Calculated properties

cubic TiPtGe(110) covered by tetragonal Ta3B2(100) / r2SCAN+rVV10 / shortest distance across: 2.32 Å / interface dipole: -0.18 eV
I4/mmm In(001) on P42/mnm SnO2(110) / r2SCAN+rVV10 / shortest distance across: 2.33 Å / interface dipole: -1.86 eV
tetragonal Sr2ZnN2(001) covered by cubic YB12(100) / r2SCAN+rVV10 / shortest distance across: 1.43 Å / interface dipole: 4.21 eV
I4/mmm La2BiO2(103) on C2/c Ta2O5(110) / r2SCAN+rVV10 / shortest distance across: 1.92 Å / interface dipole: 0.04 eV
Cmcm Pd3S(001) on P63/mmc BN(0001) / r2SCAN+rVV10 / shortest distance across: 2.35 Å / interface dipole: 0.42 eV
orthorhombic PbO(100) covered by cubic Au(111) / r2SCAN+rVV10 / shortest distance across: 2.91 Å / interface dipole: 1.33 eV
P63/mmc Ru(0001) on Fm-3m RbCl(100) / r2SCAN+rVV10 / shortest distance across: 2.74 Å / interface dipole: 2.34 eV
orthorhombic GeS(100) covered by hexagonal WC(10-11) / r2SCAN+rVV10 / shortest distance across: 2.43 Å / interface dipole: 0.17 eV
Pnma NiSi(001) on P-3m1 BaMg2P2(10-11) / r2SCAN+rVV10 / shortest distance across: 2.38 Å / interface dipole: 2.32 eV
cubic Sc4C3(110) covered by cubic SmRh(110) / r2SCAN+rVV10 / shortest distance across: 2.10 Å / interface dipole: 0.88 eV
cubic MnS(100) covered by cubic LuS(100) / r2SCAN+rVV10 / shortest distance across: 2.66 Å / interface dipole: -0.45 eV
rhombohedral B6P(0001) covered by hexagonal SrAg5(0001) / r2SCAN+rVV10 / shortest distance across: 2.21 Å / interface dipole: -1.73 eV